First-principles data

Compound & Theory & Depth of the first electron [eV] & Optical depth of the first electron [eV] & Correlation energy U [eV] & Binding energy [eV] \\
\hline
HfO$_2$ with 4-fold coordinated oxygen next to tin and niobium for Δμ(O) = −3 eV & VASP (PBEsol, Makov-Payne) & 1.07 & 1.76 & 0.365 & 0.0152 \\